Compound	Symmetry	Case	Functional	Remark	Result
tetragonal Mg₄TeSe₂S	P4̄m2	600 K	r2SCAN+rVV10	-	wavenumber below which modes carry 50% of the heat in a polycrystal with 100 nm grains 59 cm-1; wavenumber below which modes carry 90% of the heat in a polycrystal with 100 nm grains 126 cm-1
rhombohedral Cu₃TaTe₃Se	R3m	-	r2SCAN+rVV10 and r2SCAN	-	Raman shift of the strongest line 193 cm-1; percentage of the total Raman spectral area in the strongest line 55; scattering efficiency per unit path length and solid angle of the strongest Raman peak 6700 ×10⁻⁹ per cm per sr; combined scattering efficiency of all Raman-active modes 12000 ×10⁻⁹ per cm per sr; average electronic permittivity ε_el 8.34
SrCd2Sb2	P-3m1	-	r2SCAN+SOC	The undoped crystal's own electrons and holes change the coefficient by 10 μV/K or more up to 10¹⁸ per cm³ at 300 K, up to 10¹⁹ at 600 K and up to 10¹⁹ at 900 K, and the second set's often at heavier doping and lower temperature too. Those values, of which some even have their sign reversed, hang on the gap, and on giving electrons and holes the same relaxation time. r2SCAN usually makes a gap too narrow. HSE06 gives these bands a gap of 0.40 eV	intrinsic Seebeck coefficient at room temperature with DOS scattering 43 μV/K; intrinsic Seebeck coefficient at 600 K with DOS scattering -88 μV/K; intrinsic Seebeck coefficient at 900 K with DOS scattering -111 μV/K
tetragonal Fe₂SeS	P4mm	-	r2SCAN+rVV10	-	mean force-constant self-term for Fe 151 N/m; mean force-constant self-term for Se 139 N/m; mean force-constant self-term for S 144 N/m